First-principles data

Compound; Symmetry; Functional; Result; lab value
Ga2Zn6Mn; C2/m, monoclinic; r2SCAN meta-GGA; "Mn 3d electron count per atom (filled states) 5.8; manganese 3d band centre (filled states only, Fermi level at zero) -3.08 eV; Zn 3d electron count per atom (filled states) 10; zinc 3d band centre (filled states only, Fermi level at zero) -8.02 eV; Ga 4s electron count per atom (filled states) 1.5; gallium 4s band centre (filled states only, Fermi level at zero) -6.92 eV"; -
Rb5Cl2F3; C2/m, monoclinic; r2SCAN+rVV10 shifted to the HSE06 gap; "long-wavelength index of refraction 1.50; ion-clamped dielectric constant 2.24; n at 589 nm 1.51; long-wavelength Δn 0.002; birefringence at 589 nm 0.002; constringence 63"; -
AuGa; Pnma; r2SCAN meta-GGA; "reflectivity (450 nm) 73 %; reflectivity (550 nm) 73 %; reflectivity (633 nm) 74 %; reflectivity (650 nm) 74 %"; -
Al2Ga; Pnma, orthorhombic; r2SCAN meta-GGA; "Ga 4s electron count per atom (filled states) 1.2; gallium 4s band centre (filled states only, Fermi level at zero) -5.75 eV; Ga 4p electron count per atom (filled states) 2.1; gallium 4p band centre (filled states only, Fermi level at zero) -4.45 eV; Al 3p electron count per atom (filled states) 1.9; aluminum 3p band centre (filled states only, Fermi level at zero) -4.73 eV"; -
C9H16N2O3; P-1, triclinic; r2SCAN+rVV10; "bandgap pressure coefficient αP -51.0 meV/GPa; theoretical volume deformation potential of the band gap aV 0.72 eV; theoretical direct band gap deformation potential ∂Eg,dir/∂ln V 0.76 eV; bulk modulus B 14.1 GPa"; -
trigonal Te; P3121; r2SCAN+rVV10; conduction-band effective mass 0.09 m_e; electron mass = 0.08 m_e
C9H8ClNO3; P-1, triclinic; r2SCAN+rVV10; ΔE(VB1–VB2) 0.20 eV; -
C10H9N3O2S2; P-1; r2SCAN+rVV10; "average atomic basin volume of carbon from Bader analysis 9.0 Å^3; average atomic basin volume of hydrogen from Bader analysis 5.6 Å^3; average atomic basin volume of oxygen from Bader analysis 16.1 Å^3; average atomic basin volume of nitrogen from Bader analysis 13.2 Å^3; average atomic basin volume of sulfur from Bader analysis 28.7 Å^3"; -
Al3Sc2; Fdd2, orthorhombic; r2SCAN meta-GGA; "reflectivity (450 nm) 48 %; reflectivity (550 nm) 50 %; reflectivity (633 nm) 58 %; reflectivity (650 nm) 59 %"; -
AgAu4Sb; Cmmm; r2SCAN meta-GGA; "spectral extent of optical hyperbolicity 0.00 eV; avg. Im ε_inter for λ from 800 to 2500 nm 34"; -
Pd5Sr15O24; C2, monoclinic; r2SCAN meta-GGA; ΔHf -2.31 eV/atom; -
Pd3SrSi; P4/nmm, tetragonal; r2SCAN meta-GGA; "ε2^inter(3 eV) 11; ε2^inter(5 eV) 4.7"; -